r2SCAN+rVV10 run on (101)-oriented alpha-cristobalite SiO2 with 4.9 Q3 Si-OH surface sites per nm², gain peak (mostly the O-H stretch of hydrogen-bonded OH bonded to Si) in the infrared difference spectrum (after less before, reacting groups only, field normal to the surface, 20 cm-1 line width) of the step O-Mo(NMe2)3* → O-MoH(NMe2)2* + MeN=CH2 (earlier: Mo(NMe2)4 binds at O-H and loses NMe2 as HNMe2), 1.6 nm² supercell (remark: not checked against measurements; the product may have lower forms) finished: IR intensity gain per cell, expressed as a single line of equal peak height = 240 km/mol